{"formula": "rhombohedral ordered InAl0.5Ga0.5O3", "sg": "R3, No. 146", "case": "biaxially strained by +1% in the (0001) plane", "xc": "HSE06@PBE", "calculated min. direct gap [eV]": 3.667}
{"formula": "rhombohedral Al4 As3 In3 Sb4", "sg": "R3m, No. 160", "xc": "PBEsol", "calculated energy gap [eV]": 0.00}